We ran r²SCAN+rVV10 on triclinic CdZn2Be2S5 [P1, triclinic] and found that its E_form is -1.02 eV per atom. When hexagonal CaAu3Cd2 [P63/mmc, hexagonal] is calculated with DFT (r2SCAN), the E_form is -0.49 eV per atom. When tetragonal AgI [P4/nmm] is calculated with HSE06+D3, the E_form is -0.28 eV per atom. When AgI (phase not stated) is measured, the formation enthalpy is -61.84 kJ/mol, or -0.3205 eV/atom (298 K). When rhombohedral Li4Ca4Si2S5 [R-3m, rhombohedral] is calculated with DFT (r2SCAN), the E_form is -1.66 eV per atom. When orthorhombic stannous sulfide [Ama2, orthorhombic] is calculated with r²SCAN+rVV10, the E_form is -0.50 eV per atom. Experimentally, SnS (herzenbergite, Pnma) has a formation enthalpy of -24 kcal/mol. When pyrochlore TlTaO3 is calculated with r²SCAN+rVV10, the E_form is -2.51 eV per atom. When orthorhombic Na2PoO4 [Pbcn, orthorhombic] is calculated with DFT (r2SCAN), the E_form is -1.26 eV per atom. When orthorhombic Li2MnFeO4 [Imma, orthorhombic] is calculated with r²SCAN+U, the E_form is -2.02 eV per atom.